When rhombohedral Sc2InAlN4 (R-3m) is calculated with DFT-LDA, the cell volume per atom is 11 Å³/atom.